Computed values

formula, space group, system, method, electron work function [eV]
In1 Ti5 (010) surface, "Amm2, No. 38", 8.8 Å film, DFT-LDA, 3.44